Calculated properties

harmonic transition-state theory on optB88-vdW//rev-vdW-DF2 gives the reaction Ru(C2H5)Cp(CO)2* + H* → RuCp(CO)2* + C2H6* on Ru(10-15) (remark: the same calculation in rev-vdW-DF2 missed its lab check on barriers; a much lower path may exist) a log10 k_fwd (s⁻¹ per site, unit coverages) at 200 °C of -9.4, a log10 k_fwd (s⁻¹ per site, unit coverages) at 300 °C of -5.3, a log10 k_fwd (s⁻¹ per site, unit coverages) at 400 °C of -2.5 and a base-10 logarithm of the per-site reverse rate constant in s⁻¹ at 300 °C and unit coverages of -19.6.